r²SCAN predicts that SmAgAs2 [P4/nmm] has a formation energy of -0.89 eV per atom.

r2SCAN+U gives LiMnVO5 [R3] a formation energy of -2.15 eV per atom.

r²SCAN predicts that Pd2AgSi [Cmcm] has a formation energy of -0.42 eV per atom.

r²SCAN gives Lu4IrBi2 [I4/mcm] a formation energy of -0.87 eV per atom.

HSEsol gives MgZnTeSe [Cc] a formation energy of -0.94 eV per atom.

r²SCAN gives Mn2RhHg [I4/mmm] a formation energy of -0.20 eV per atom.

r2SCAN+U+rVV10 gives Li2MoCl4 [P4/mcc] a formation energy of -1.58 eV per atom.

r²SCAN predicts that Ba6Tm2S9 [P-31c] has a formation energy of -2.36 eV per atom.

r²SCAN gives Rh2TaSbO8 [Cmm2] a formation energy of -1.75 eV per atom.

r²SCAN predicts that GdFe4P12 [Im-3] has a formation energy of -0.54 eV per atom.

r²SCAN gives SrRhPt [Imma] a formation energy of -0.66 eV per atom.

r²SCAN gives PdAu2Ga6 [P-3m1] a formation energy of -0.30 eV per atom.

r2SCAN+rVV10 gives Cs2IBr5 [P21/m] a formation energy of -1.12 eV per atom.

r²SCAN predicts that CeReB4 [Pbam] has a formation energy of -0.61 eV per atom.

PBE0 gives KIF4 [P4/mbm] a formation energy of -1.95 eV per atom.

r²SCAN gives PbCd(SeO4)2 [P321] a formation energy of -0.97 eV per atom.